DFT results

compound  space group  system  theory  surface energy [J/m2]
GeSiO4  P21/c  (001) surface, 9.3 Å film  PBEsol  1.81